Simulation summary

We ran DFT-LDA on a freestanding sheet of WSTe (bilayer, parallel stacking, S over W) (remark: doubtful) and found that its VBM depth below vacuum is 3.39 eV.
When orthorhombic HfZrNi$_4$Si$_4$ in Cmmm, orthorhombic (1/1 SL) is calculated with optPBE-vdW, the near-Fermi-level density of states (DOS, window half-width ≈ 0.4 eV) is 0.592 states/eV per atom.
When a freestanding sheet of NiTe (double layer, interlayer rotation 180°, Te at the Ni top site) is calculated with HSE06+D3(BJ) (remark: doubtful), the work function is 5.00 eV.
We ran rVV10 on monoclinic Zr$_2$MoWSe$_8$ in Pm, monoclinic (2/2 SL) and found that its average volume per atom is 23.2 Å3/atom.